When K3MnNa3O4 [P63mc] is calculated with PBE+U, the largest spin moment on one atom is 4.490 μB. We ran HSE03 on calcite-type vanadium borate and found that its largest spin moment on one atom is 1.581 μB.